Calculated properties

r2SCAN predicts that Zr2TiNi4As4 (Pm) has a Vzz(Ti) of -2.21 ×10²¹ V/m², a titanium electric field gradient (EFG) asymmetry parameter of 0.30, a magnitude of e²qQ/h at the Ti site of 13.2 MHz and a highest-frequency Ti NQR line of 2.81 MHz.
r2SCAN+U predicts that Cu3NiO6H6Cl2 (R-3m, No. 166) has a magnetic moment of 0.00 μB per atom.
r2SCAN+rVV10 gives TaCs5O4F2 (Amm2, No. 38) a per-atom electron population of the occupied Cs(5p) states of 5.9, a cesium 5p band centre (filled states only, valence band top at zero) of -6.75 eV, a per-atom electron population of the occupied Ta(5d) states of 2.6, a tantalum 5d band centre (filled states only, valence band top at zero) of -2.09 eV, a per-atom electron population of the occupied O(2p) states of 5.0 and an oxygen 2p band centre (filled states only, valence band top at zero) of -1.12 eV.
r2SCAN gives V6AuSi (Pm-3) a dNN(V–V) of 2.32 angstrom, a nearest-neighbour bond length d(V–Si) of 2.65 angstrom and a nearest-neighbour bond length d(V–Au) of 2.68 angstrom.